Simulation summary

[HSE06 at r2SCAN's lattice] beta-Si3N4 (P63/m), P on Si's site next to interstitial H, charge -2, C1 symmetry: bond length H-N (at the defect) = 1.022 Å, distance H···N (to the nearest acceptor that the defect's H faces) = 2.056 Å
[r2SCAN on HSE06 geometries] low quartz (silicon(IV) oxide), Os on the Si site, charge +1, spin 1/2, about C2 symmetry, nucleus: O with 1 Si at 1.67 Å and 1 Os at 1.83 Å, 1.83 Å from the atom with the most spin, mean of 2 alike: quadrupole coupling eQVzz/h of ¹⁷O = -6.44 MHz, net spin on the atom (in its Voronoi cell) = 0.091 electrons
[r2SCAN ΔSCF] amorphous mixed oxide of indium, gallium and zinc in the atomic proportions 2:1:1, O atom (neighbours Zn at 1.94 Å (which has 3 O), Zn at 1.96 Å (4 O), In at 2.16 Å (3 O), In at 2.17 Å (5 O); 2.89 Å from the defect) at an O vacancy holding one H (charge -1; as H on metal; the missing O was bonded to 3 In and 1 Zn; nearest metals Zn at 1.8 Å, In at 2.2 Å, In at 2.7 Å, In at 2.8 Å and In at 3.4 Å) (remark: not checked against measurements; a learned potential made the glass; it may ionize in a larger cell; metals trap two of the electrons, and in HSE06 such forms are almost never as stable as charge +1; without the cell's charged background, about 0.2 eV higher per unit of positive charge): core-level O 1s binding-energy shift (relative to its element's mean in the defect-free film) = 0.26 eV
[rev-vdW-DF2] the reaction NiHCl* → NiCl* + H* on Ni(111): Ni-H distance in the transition state (breaking bond) = 2.29 Å, magnitude of the transition state's imaginary frequency (rigid slab) = 507 cm-1, net Bader charge on the adsorbate in the transition state = -0.38 e, zero-point correction to the forward barrier = -0.06 eV
[HSE06] oxygen vacancy (V_O) in amorphous indium zinc oxide with In:Zn = 2:1, model 7 (168 atoms/cell) (remark: a learned potential made the glass; not checked against measurements; the RPA puts such levels lower in energy): transition level below conduction band (+2/0, between each charge's most stable site) = -0.47 eV
[r2SCAN on r2SCAN+rVV10 geometries] bare RuAl (110) substrate, surface Ru atom (bonded to H, 6 Al and 4 Ru; level with the adsorbate-free surface's top heavy atom) beside reacted SiMe3(NHSiMe3) (split into C5H16NSi2 (on Ru) and CH3 (on Ru)), adsorption density 1.00 nm⁻² (remark: other products may be lower): Bader charge of Ru (ground state) = -1.78 e, Bader charge of Ru (with the core hole, counting its charge) = -1.60 e
[HSE06] Yb-doped wurtzite GaN with Yb on 16.7% of cation sites, 0 GPa, Ga₄₀Yb₈N₄₈ quasirandom supercell, single configuration, one polar domain (remark: the same calculation in r2SCAN+rVV10 missed its lab check): piezoelectric constant d33 = 6.7 pm/V, piezoelectric constant d31 = -2.9 pm/V, piezoelectric constant d15 = -3.5 pm/V, piezoelectric constant d33,f of a clamped film (along c) = 4.41 pm/V
[RPBE//rev-vdW-DF2] MoO(C₂H₅)F₃(ads) on Mo(110) (remark: the same calculation in rev-vdW-DF2 missed its lab check; some starts fell apart, so it may be short-lived): formation energy (against Mo(s), CH4(g), HF(g), H2O(g) and H2(g)) = -1.04 eV
[r2SCAN] carborundum (P6₃mc, #186), nickel interstitial at the 30-degree Si-core basal-plane Shockley partial, 4H polytype, Burgers vector 1/3⟨1-100⟩, line along ⟨11-20⟩, glide plane (0001), core structure: glide set, with its core atoms paired along the line, one defect per 12.3 Å of line: distance from Ni to its nearest atom (in the bulk, charge 0) = 1.98 Å, Löwdin charge of Ni (in the bulk, charge 0) = 0.68 e, relaxation volume (in the bulk, charge 0) = 8.6 Å³
[HSE06 on r2SCAN geometries] amorphous InZnO_x (In/Zn = 1/5), Zn atom (bonded to 4 O; 3.38 Å from the defect) at an O vacancy (charge 0; the missing O was bonded to 3 In; nearest metals In at 1.8 Å, In at 1.9 Å, In at 2.3 Å, Zn at 3.1 Å and Zn at 3.2 Å) (remark: such values missed their lab check; a learned potential made the glass): quadrupole coupling C_Q of ⁶⁷Zn = 26.1 MHz
[PBEsol on rescaled r2SCAN geometries] molybdenum monophosphide (P6̄m2, #187), freestanding [101̄0]-oriented nanowire, 0.81 nm in diameter,, 20 atoms per unit cell, composition Mo₁₀P₁₀ (remark: this method missed its lab check on elements' work functions; partly reconstructed from the ideal cut; counted from a Fermi level inside its gap): work function = 4.58 eV
[r2SCAN+rVV10] a free-standing (001) film of 4 cation layers cut from polar orthorhombic (Pca21) ZrO2, polar axis c, with 1 × (OH⁻ added on the positive face and H⁺ added on the negative face) per 27 Å² cell (remark: not checked against measurements; sensitive to the arrangement of H; the k-mesh can miss a band edge): ionisation energy (polarization's positive face) = 6.36 eV, ionisation energy (polarization's negative face) = 6.42 eV, electron affinity (polarization's positive face) = 2.77 eV, electron affinity (polarization's negative face) = 2.83 eV, calculated band gap (counting any surface states) = 3.59 eV
[B2GP-PLYP-D3(BJ)//ωB97X-D3(BJ)] gas-phase dissociative electron attachment e⁻ + GeMe(NMe2) → Ge(NMe2)⁻ + CH3 (remark: not checked against measurements; a ground state's spin is unsure): thermochemical threshold energy at 0 K = 2.40 eV
[PBEsol] wurtzite gallium mononitride (P6₃mc, #186), Mo on the Ga site, q = +3 (remark: from a small supercell, whose images affect the defect strongly): on-site force constant of Mo (softest direction) = 38.1 eV/Å², on-site force constant of Mo (intermediate direction) = 41.4 eV/Å², on-site force constant of Mo (stiffest direction) = 41.4 eV/Å²
[PBEsol] polar orthorhombic (Pca21) Hf0.5Zr0.5O2 with La on 6.25% of the cation sites, Al on 6.25% of the cation sites and compensating vacancies on 3.12% of the O sites, stress-free, one quasi-random Hf14Zr14La2Al2O62 cell, uniform polarization reversal with the polar and spacer layers swapping roles (remark: not checked against measurements; the polar phase is strongly distorted; includes an atom's hop to another site): switching barrier = 18.1 meV per formula unit, energy of the reversed state relative to the start, with the dopants left in place = 8.1 meV per formula unit, spontaneous polarization (half the charge switched along c) = 41.4 μC/cm²
[rev-vdW-DF2] freestanding monolayer 2H-WS₂ with NH at the S site: most stable charge with Fermi level in mid gap = 0.00 e
[r2SCAN-D4//ωB97X-D3(BJ)] the gas-phase ion-pair formation e⁻ + ZnCl(Me-amd) → Zn(Me-amd)⁺ + Cl⁻ + e⁻, Me-amd: N,N'-dimethylacetamidinato (remark: not checked against measurements): thermochemical threshold energy at 0 K = 7.71 eV
[r2SCAN] a-InGaZnO₄ model prepared by cooling at 270 K/ps, Zn atom (neighbours O at 1.98, 2.05, 2.09 and 2.33 Å; H at 1.74 Å; nearest metal In at 3.10 Å; 1.74 Å from the defect) at interstitial H (charge -1; as H on metal; nearest metals Zn at 1.7 Å, In at 2.0 Å, Zn at 2.1 Å, Ga at 2.7 Å and Ga at 3.4 Å) (remark: not checked against measurements; a learned potential made the glass; usually not the lowest form at this charge; without the cell's charged background, about 0.2 eV higher per unit of positive charge; with the core hole its sign may differ): initial-state Zn 1s binding-energy shift (relative to its element's mean in the defect-free film) = 0.47 eV, initial-state Zn 1s binding-energy shift (relative to the same atom without the defect) = 0.43 eV
[ωB97M-V/SMD//B3LYP-D4 with 12 explicit outer waters] [MoF₅(OH)]²⁻ in aqueous solution, octahedral coordination, spin triplet: total intrinsic atomic orbital charge on the outer waters = -0.41 e
[PBEsol] anatase-phase TiO₂, (100) thin film, -0.5% in-plane biaxial strain, Imma symmetry (remark: not checked against measurements): lowest zone-center optical phonon (24-atom cell, no LO-TO splitting) = 65 cm-1, highest zone-center optical phonon (24-atom cell, no LO-TO splitting) = 812 cm-1
[ωB97M-V/SMD//B3LYP-D4] the second intermediate in the aqueous cleavage of the Si-Si bond of SiH2(SiH3)-SiH3 (a cluster model of silicon) by F⁻ with NH4⁺, 3 further explicit waters, etchant at 1 mol/L, its parts already together, associative path; at this point: with the bond broken and a new group on the center: intrinsic atomic orbital charge on the central Si = 0.89 e, intrinsic atomic orbital charge on the leaving Si = -0.29 e, Si-F Wiberg bond order (new bond) = 0.56
[r2SCAN] Cu impurity at the coincidence interface of (110)-oriented Mo and (0001)-oriented Ru, one impurity atom per 1.05 nm², near-coincidence match of 15:16 surface cells, in-plane rotation 24.7°, misfit accommodated by straining the ruthenium 3% and 0.9% (remark: not checked against measurements; an idealized interface, with no sites tried inside the Ru): segregation energy from a substitutional site in bulk Mo (negative if bound) (most stable site) = -0.63 eV
[r2SCAN-D4//ωB97X-D3(BJ)] gas-phase dissociative electron attachment e⁻ + Pt(MeCp)Me2 → PtMe2⁻ + MeCp (remark: not checked against measurements): thermochemical threshold energy at 0 K = 1.37 eV
[r2SCAN-D4//ωB97X-D3(BJ)] gas-phase ion-pair formation e⁻ + SiMe2(NMe2)2 → SiMe2(NMe2)⁺ + NMe2⁻ + e⁻ (remark: not checked against measurements): thermochemical threshold energy at 0 K = 8.84 eV
[LDA] rock salt GaN with Zn on 8.33% of the cation sites and Hf on 8.33% of the cation sites, stress-free, one quasi-random Ga40Zn4Hf4N48 cell (remark: not checked against measurements): lattice constant a = 4.228 Å
[PBEsol] antipolar Pbca phase of Hf₀.₅Zr₀.₅O₂ with Mg substituted on 9.38% of the cation sites and 4.69% of the O sites vacant for charge compensation, zero stress, one Zr₁₅Hf₁₄Mg₃O₆₁ special quasirandom structure (SQS) (remark: not checked against measurements): shortest edge of the pseudocubic cell = 5.021 Å, middle edge of the pseudocubic cell = 5.075 Å, longest edge of the pseudocubic cell = 5.174 Å
[LAK on r2SCAN geometries] P-doped 4H-SiC (P6₃mc, 0.781% of Si sites substituted, 3.8×10²⁰ cm⁻³), periodic supercell, dopant charge state q = 0, k site next to 4 C, undoped r2SCAN cell parameters, site point group 3m, SOC not included (remark: not checked against measurements; another form is close in energy, and other methods may prefer it): dopant scattering potential for electrons (rms matrix element times cell volume, between states 1.18 Å⁻¹ apart and 0.00 eV from the band edge) = 21 eV Å³
[ωB97M-V//r2SCAN+rVV10] amorphous Al2O3 with 7.2 OH per nm², reaction butanal → C4H7O* + H* (as an enolate), 1.11 nm² cell (remark: r2SCAN+rVV10 missed its lab check on barriers; includes a surface proton's move; one patch of a glass that a learned potential made; the slab has a lower form): activation barrier (from the adsorbed state) = 1.17 eV
[HSE06] wurtzite BeO (P63mc), P migration by the interstitial mechanism, path: the lowest for long-range travel, charge -1 (remark: not checked against measurements): migration barrier = 1.07 eV
[rev-vdW-DF2//r2SCAN+rVV10] Cu₂O(100) surface bearing 5.6 bridging OH groups per nm², representing the native oxide of copper, reaction [C2H3O2]* + Ru(tmm)(CO)3 → [C2H3O2]Ru(tmm)(CO)2* + CO (Ru(tmm)(CO)3 = tricarbonyl(trimethylenemethane)ruthenium) at a full inhibitor layer of acetic acid (bound by AcOH + OH* → C2H3O2* + H2O; 5.6 per nm²), less one molecule per cell,, slab cell with a surface area of 1.43 nm² (remark: not checked against measurements): reaction energy (from the separated reactants to the adsorbed products) = 1.04 eV, reaction energy (from the separated reactants to the separated products) = 1.12 eV
[PBEsol] LuNiPb (P6̄2m, #189), cell and coordinates from the r²SCAN meta-GGA: ballistic conductance per area (across the (0001) plane) = 0.514 ×10¹⁵ S/m², ballistic conductance per area (across the (10-10) plane) = 0.191 ×10¹⁵ S/m², ballistic conductance per area (across the (11-20) plane) = 0.187 ×10¹⁵ S/m², ballistic conductance per area (across the (10-11) plane) = 0.465 ×10¹⁵ S/m²
[r2SCAN+rVV10] TiN(111) + 1 ML O (next-layer N sites) + 1/3 ML H (on O), reaction O-H* + HfCp2Me2 → O-Hf(C5H5)2Me* + CH4 (HfCp2Me2 = bis(cyclopentadienyl)dimethylhafnium), slab cell with a surface area of 0.93 nm² (remark: not checked against measurements): reaction energy (from the separated reactants to the separated products) = -1.84 eV